MgIrSi (space group Pnma) was studied in r²SCAN, where its permittivity at 633 nm (ε1) equals 4.5 and its permittivity at 633 nm (ε2) equals 20.
ZnIn2 (space group I4/mcm) was studied in r²SCAN, where its field gradient Vzz (Zn) equals -2.59 ×10²¹ V/m², its field gradient's asymmetry (Zn) equals 0.00, its quadrupole coupling size (Zn) equals 7.65 MHz, its highest NQR line (Zn) equals 2.29 MHz, its field gradient Vzz (In) equals 1.15 ×10²¹ V/m² and its field gradient's asymmetry (In) equals 0.64.
LaMg5Cu2 (space group Immm) was studied in r²SCAN, where its electrons per atom (filled shells, La 5d) equals 2.7, its band centre from the Fermi level (filled shells, La 5d) equals -1.44 eV, its electrons per atom (filled shells, La 4f) equals 0.1, its band centre from the Fermi level (filled shells, La 4f) equals -1.19 eV, its electrons per atom (filled shells, Cu 3d) equals 9.8 and its band centre from the Fermi level (filled shells, Cu 3d) equals -3.12 eV.
Within r2SCAN+U, MnSO4·H2O (space group C2/c) is found to have an elastic constant (C11) of 126 GPa, an elastic constant (C12) of 58.8 GPa, an elastic constant (C13) of 34.3 GPa, an elastic constant (C22) of 62.4 GPa, an elastic constant (C23) of 24.5 GPa and an elastic constant (C33) of 60.0 GPa.